Simulation summary

We ran r2SCAN meta-GGA on an In atom (bonded to 6 O; 2.37 Å from the defect) at an O vacancy (charge +2; the missing O was bonded to 2 In and 1 Zn; nearest metals In at 1.7 Å, In at 2.4 Å, Zn at 2.8 Å, Ga at 3.1 Å and Zn at 3.5 Å) in amorphous 2:1:2 indium-gallium-zinc oxide (remark: not checked against measurements; a learned potential made the glass; without the cell's charged background, about 0.2 eV higher per unit of positive charge; with the core hole its sign may differ) and found that its initial-state In 1s binding-energy shift (relative to its element's mean in the defect-free film) is 0.14 eV and its initial-state In 1s binding-energy shift (relative to the same atom without the defect) is 0.41 eV.

We ran r2SCAN meta-GGA on an In atom (bonded to 5 O; to 6 O without the defect; 3.42 Å from the defect) at an O vacancy with two H 4.3 Å away (charge 0; as two H on metals; the missing O was bonded to 4 In; the metals nearest to the vacant site are In at 2.2 Å, In at 2.7 Å, In at 2.7 Å, In at 2.9 Å and Zn at 3.0 Å) in amorphous indium-zinc oxide (1:2 In:Zn) (remark: not checked against measurements; a learned potential made the glass; includes a lasting rearrangement of the glass; with the core hole its sign may differ) and found that its initial-state In 1s binding-energy shift (relative to its element's mean in the defect-free film) is -0.08 eV and its initial-state In 1s binding-energy shift (relative to the same atom without the defect) is -0.07 eV.

We ran r2SCAN meta-GGA on an In atom (bonded to 6 O; 2.09 Å from the defect) at an O vacancy (charge +2; the missing O was bonded to 1 In and 2 Ga; nearest metals Ga at 1.9 Å, Ga at 2.1 Å, In at 2.1 Å, In at 3.3 Å and Ga at 3.5 Å) in amorphous 3:2:1 indium-gallium-zinc oxide (remark: not checked against measurements; a learned potential made the glass; includes a lasting rearrangement of the glass; without the cell's charged background, about 0.2 eV higher per unit of positive charge; with the core hole its sign may differ) and found that its initial-state In 1s binding-energy shift (relative to its element's mean in the defect-free film) is 0.85 eV and its initial-state In 1s binding-energy shift (relative to the same atom without the defect) is 0.45 eV.

We ran r2SCAN meta-GGA on an In atom (bonded to 5 O; 3.43 Å from the defect) at two interstitial H from a split H2 (charge 0; as one H on metal and a hydroxyl; the metals nearest to either H are In at 1.9 Å, In at 2.4 Å, Ga at 2.4 Å, In at 2.5 Å and In at 2.9 Å) in amorphous In-Ga oxide (In:Ga = 3:1) (remark: not checked against measurements; a learned potential made the glass; with the core hole its sign may differ) and found that its initial-state In 1s binding-energy shift (relative to its element's mean in the defect-free film) is 0.63 eV and its initial-state In 1s binding-energy shift (relative to the same atom without the defect) is 0.09 eV.

We ran r2SCAN meta-GGA on an In atom (with a share of the trapped electrons; neighbours O at 2.07, 2.22 and 2.28 Å; nearest metal Zn at 3.05 Å; 2.08 Å from the defect) at an O vacancy holding one H (charge -1; as H on metal; the missing O was bonded to 3 In and 1 Zn; nearest metals In at 2.1 Å, In at 2.1 Å, In at 2.4 Å, Zn at 2.4 Å and Zn at 3.0 Å) in amorphous InGaZnO4 (remark: not checked against measurements; a learned potential made the glass; it may ionize in a larger cell; metals trap two of the electrons, and in HSE06 such forms are almost never as stable as charge +1; without the cell's charged background, about 0.2 eV higher per unit of positive charge; with the core hole its sign may differ) and found that its initial-state In 1s binding-energy shift (relative to its element's mean in the defect-free film) is -0.38 eV and its initial-state In 1s binding-energy shift (relative to the same atom without the defect) is -0.30 eV.

We ran r2SCAN meta-GGA on an In atom (bonded to 5 O; to 6 O without the defect; 2.52 Å from the defect) at an O vacancy (charge +2; the missing O was bonded to 4 In; nearest metals In at 2.5 Å, In at 2.5 Å, In at 2.5 Å, In at 2.7 Å and In at 3.5 Å) in amorphous In2O3 (remark: not checked against measurements; a learned potential made the glass; without the cell's charged background, about 0.2 eV higher per unit of positive charge; with the core hole its sign may differ) and found that its initial-state In 1s binding-energy shift (relative to its element's mean in the defect-free film) is 0.10 eV and its initial-state In 1s binding-energy shift (relative to the same atom without the defect) is 0.34 eV.

We ran r2SCAN meta-GGA on an In atom (with a share of the trapped electrons; neighbours O at 2.09, 2.12, 2.25 and 2.30 Å; nearest metal In at 2.82 Å; 2.74 Å from the defect) at interstitial H (charge -1; as a hydroxyl; nearest metals Ga at 2.5 Å, Ga at 2.6 Å, In at 2.7 Å, In at 3.2 Å and Ga at 3.2 Å) in amorphous In-Ga oxide (In:Ga = 1:2) (remark: not checked against measurements; a learned potential made the glass; metals trap two of the electrons, and in HSE06 such forms are almost never as stable as charge +1; without the cell's charged background, about 0.2 eV higher per unit of positive charge; with the core hole its sign may differ) and found that its initial-state In 1s binding-energy shift (relative to its element's mean in the defect-free film) is 0.07 eV and its initial-state In 1s binding-energy shift (relative to the same atom without the defect) is -0.20 eV.

When an In atom (with a share of the trapped electrons; neighbours O at 2.25, 2.27, 2.31, 2.36 and 2.41 Å; nearest metal Zn at 3.03 Å; 1.91 Å from the defect) at an O vacancy (charge 0; the missing O was bonded to 3 In; nearest metals In at 1.9 Å, In at 2.0 Å, In at 2.6 Å, Ga at 2.7 Å and Ga at 3.2 Å) in amorphous 2:1:3 indium-gallium-zinc oxide is calculated with r2SCAN meta-GGA (remark: not checked against measurements; a learned potential made the glass; with the core hole its sign may differ), the initial-state In 1s binding-energy shift (relative to its element's mean in the defect-free film) is 0.41 eV and the initial-state In 1s binding-energy shift (relative to the same atom without the defect) is 0.27 eV.

We ran r2SCAN meta-GGA on an In atom (neighbours O at 2.03, 2.15, 2.19 and 2.25 Å; H at 1.78 Å; nearest metal Zn at 3.00 Å; 1.78 Å from the defect) at an O vacancy holding two H (charge 0; as two H on metals; the missing O was bonded to 1 In, 1 Ga and 2 Zn; nearest metals Ga at 1.8 Å, Zn at 2.1 Å, In at 2.4 Å, Zn at 2.6 Å and Ga at 3.3 Å) in amorphous In-Ga-Zn oxide (In:Ga:Zn = 1:1:4) (remark: not checked against measurements; a learned potential made the glass; with the core hole its sign may differ) and found that its initial-state In 1s binding-energy shift (relative to its element's mean in the defect-free film) is 0.34 eV and its initial-state In 1s binding-energy shift (relative to the same atom without the defect) is 0.05 eV.

We ran r2SCAN meta-GGA on an In atom (bonded to 5 O; 2.49 Å from the defect) at an O vacancy holding one H (charge +1; as H on metal; the missing O was bonded to 4 In; nearest metals In at 2.0 Å, In at 2.5 Å, In at 2.6 Å, In at 3.4 Å and In at 4.2 Å) in amorphous In-Ga-Zn oxide (In:Ga:Zn = 10:1:1) (remark: not checked against measurements; a learned potential made the glass; without the cell's charged background, about 0.2 eV higher per unit of positive charge; with the core hole its sign may differ) and found that its initial-state In 1s binding-energy shift (relative to its element's mean in the defect-free film) is 0.44 eV and its initial-state In 1s binding-energy shift (relative to the same atom without the defect) is 0.01 eV.

When an In atom (bonded to 5 O; 2.36 Å from the defect) at an O vacancy (charge +2; the missing O was bonded to 2 In and 2 Zn; nearest metals Zn at 1.8 Å, Zn at 2.0 Å, In at 2.4 Å, In at 2.4 Å and Ga at 3.1 Å) in amorphous 5:1:3 indium-gallium-zinc oxide is calculated with r2SCAN meta-GGA (remark: not checked against measurements; a learned potential made the glass; includes a lasting rearrangement of the glass; without the cell's charged background, about 0.2 eV higher per unit of positive charge; with the core hole its sign may differ), the initial-state In 1s binding-energy shift (relative to its element's mean in the defect-free film) is 0.26 eV and the initial-state In 1s binding-energy shift (relative to the same atom without the defect) is -0.06 eV.

When an In atom (bonded to 6 O; 3.93 Å from the defect) at interstitial H (charge -1; as a hydroxyl; nearest metals Ga at 2.5 Å, Zn at 2.5 Å, Zn at 2.6 Å, Ga at 2.7 Å and In at 2.9 Å) in amorphous 1:3:2 indium-gallium-zinc oxide is calculated with r2SCAN meta-GGA (remark: not checked against measurements; a learned potential made the glass; metals trap two of the electrons, and in HSE06 such forms are almost never as stable as charge +1; includes a lasting rearrangement of the glass; without the cell's charged background, about 0.2 eV higher per unit of positive charge; with the core hole its sign may differ), the initial-state In 1s binding-energy shift (relative to its element's mean in the defect-free film) is 0.32 eV and the initial-state In 1s binding-energy shift (relative to the same atom without the defect) is 0.09 eV.

When an In atom (bonded to 5 O; 3.32 Å from the defect) at an O vacancy with one H 2.7 Å away (charge -1; as H on metal; the missing O was bonded to 2 In and 1 Ga; the metals nearest to the vacant site are In at 1.5 Å, Ga at 1.7 Å, In at 2.9 Å, Zn at 3.2 Å and In at 3.3 Å) in amorphous 3:1:1 indium-gallium-zinc oxide is calculated with r2SCAN meta-GGA (remark: not checked against measurements; a learned potential made the glass; metals trap two of the electrons, and in HSE06 such forms are almost never as stable as charge +1; includes a lasting rearrangement of the glass; without the cell's charged background, about 0.2 eV higher per unit of positive charge; with the core hole its sign may differ), the initial-state In 1s binding-energy shift (relative to its element's mean in the defect-free film) is 0.59 eV and the initial-state In 1s binding-energy shift (relative to the same atom without the defect) is 0.28 eV.

When an In atom (bonded to 5 O; to 6 O without the defect; 2.50 Å from the defect) at an O vacancy (charge +2; the missing O was bonded to 3 In and 1 Ga; nearest metals In at 2.4 Å, In at 2.5 Å, In at 2.5 Å, Ga at 2.5 Å and Ga at 3.2 Å) in amorphous 1:4:1 indium-gallium-zinc oxide is calculated with r2SCAN meta-GGA (remark: not checked against measurements; a learned potential made the glass; includes a lasting rearrangement of the glass; without the cell's charged background, about 0.2 eV higher per unit of positive charge; with the core hole its sign may differ), the initial-state In 1s binding-energy shift (relative to its element's mean in the defect-free film) is 0.15 eV and the initial-state In 1s binding-energy shift (relative to the same atom without the defect) is 0.17 eV.

We ran r2SCAN meta-GGA on an In atom (neighbours O at 2.05, 2.06, 2.08, 2.21 and 2.35 Å; nearest metal In at 3.01 Å; 2.61 Å from the defect) at interstitial H (charge +1; as a hydroxyl; nearest metals In at 2.6 Å, In at 2.6 Å, In at 3.0 Å, In at 3.4 Å and In at 3.4 Å) in amorphous In-Ga oxide (In:Ga = 1:1) (remark: not checked against measurements; a learned potential made the glass; without the cell's charged background, about 0.2 eV higher per unit of positive charge; with the core hole its sign may differ) and found that its initial-state In 1s binding-energy shift (relative to its element's mean in the defect-free film) is 0.03 eV and its initial-state In 1s binding-energy shift (relative to the same atom without the defect) is 0.36 eV.

When an In atom (bonded to 6 O; 3.97 Å from the defect) at an O vacancy holding one H (charge +1; as H on metal; the missing O was bonded to 1 In, 2 Ga and 1 Zn; nearest metals Ga at 1.8 Å, Zn at 1.8 Å, In at 2.2 Å, Ga at 2.9 Å and In at 3.7 Å) in amorphous 2:1:1 indium-gallium-zinc oxide is calculated with r2SCAN meta-GGA (remark: not checked against measurements; a learned potential made the glass; without the cell's charged background, about 0.2 eV higher per unit of positive charge; with the core hole its sign may differ), the initial-state In 1s binding-energy shift (relative to its element's mean in the defect-free film) is -0.37 eV and the initial-state In 1s binding-energy shift (relative to the same atom without the defect) is -0.25 eV.

When an In atom (bonded to 5 O; to 4 O without the defect; 3.03 Å from the defect) at an O vacancy (charge +2; the missing O was bonded to 2 In and 2 Zn; nearest metals Zn at 2.1 Å, In at 2.3 Å, Zn at 2.5 Å, In at 3.0 Å and In at 3.6 Å) in amorphous In-Zn oxide (In:Zn = 1:1) is calculated with r2SCAN meta-GGA (remark: not checked against measurements; a learned potential made the glass; includes a lasting rearrangement of the glass; without the cell's charged background, about 0.2 eV higher per unit of positive charge; with the core hole its sign may differ), the initial-state In 1s binding-energy shift (relative to its element's mean in the defect-free film) is 0.53 eV and the initial-state In 1s binding-energy shift (relative to the same atom without the defect) is 0.13 eV.

When an In atom (bonded to 5 O and 1 H; to 6 O without the defect; 1.93 Å from the defect) at an O vacancy holding two H (charge 0; as two H on metals; the missing O was bonded to 3 In and 1 Zn; nearest metals In at 2.2 Å, Zn at 2.2 Å, In at 2.3 Å, In at 2.5 Å and Ga at 3.2 Å) in amorphous 4:1:1 indium-gallium-zinc oxide is calculated with r2SCAN meta-GGA (remark: not checked against measurements; a learned potential made the glass; with the core hole its sign may differ), the initial-state In 1s binding-energy shift (relative to its element's mean in the defect-free film) is -0.04 eV and the initial-state In 1s binding-energy shift (relative to the same atom without the defect) is 0.41 eV.

When an In atom (bonded to 6 O; 3.65 Å from the defect) at an O vacancy holding two H (charge 0; as two H on metals; the missing O was bonded to 3 In; nearest metals In at 1.8 Å, In at 2.3 Å, In at 2.4 Å, In at 3.1 Å and In at 3.3 Å) in amorphous In-Zn oxide (In:Zn = 5:1) is calculated with r2SCAN meta-GGA (remark: not checked against measurements; a learned potential made the glass; with the core hole its sign may differ), the initial-state In 1s binding-energy shift (relative to its element's mean in the defect-free film) is -0.19 eV and the initial-state In 1s binding-energy shift (relative to the same atom without the defect) is -0.04 eV.

We ran r2SCAN meta-GGA on an In atom (bonded to 5 O; 2.69 Å from the defect) (the lower in shift of 2 such) at interstitial H (charge +1; as a hydroxyl; nearest metals Zn at 2.4 Å, Zn at 2.5 Å, In at 2.6 Å, In at 2.7 Å and In at 2.7 Å) in amorphous indium-zinc oxide (1:3 In:Zn) (remark: not checked against measurements; a learned potential made the glass; without the cell's charged background, about 0.2 eV higher per unit of positive charge; with the core hole its sign may differ) and found that its initial-state In 1s binding-energy shift (relative to its element's mean in the defect-free film) is 0.09 eV and its initial-state In 1s binding-energy shift (relative to the same atom without the defect) is 0.10 eV.

We ran r2SCAN meta-GGA on an In atom (bonded to 5 O; to 6 O without the defect; 3.93 Å from the defect) at an O vacancy (charge +2; the missing O was bonded to 4 In and 1 Zn; nearest metals In at 2.3 Å, In at 2.3 Å, Zn at 2.4 Å, In at 2.4 Å and In at 2.5 Å) in amorphous indium-zinc oxide (2:1 In:Zn) (remark: not checked against measurements; a learned potential made the glass; without the cell's charged background, about 0.2 eV higher per unit of positive charge; with the core hole its sign may differ) and found that its initial-state In 1s binding-energy shift (relative to its element's mean in the defect-free film) is 0.44 eV and its initial-state In 1s binding-energy shift (relative to the same atom without the defect) is 0.53 eV.

When an In atom (bonded to 6 O; 3.83 Å from the defect) at interstitial H (charge -1; as H on metal; nearest metals Ga at 1.7 Å, Zn at 1.8 Å, Ga at 2.7 Å, Ga at 3.1 Å and In at 3.2 Å) in amorphous In-Ga-Zn oxide (In:Ga:Zn = 2:3:1) is calculated with r2SCAN meta-GGA (remark: not checked against measurements; a learned potential made the glass; usually not the lowest form at this charge; without the cell's charged background, about 0.2 eV higher per unit of positive charge; with the core hole its sign may differ), the initial-state In 1s binding-energy shift (relative to its element's mean in the defect-free film) is -0.17 eV and the initial-state In 1s binding-energy shift (relative to the same atom without the defect) is 0.07 eV.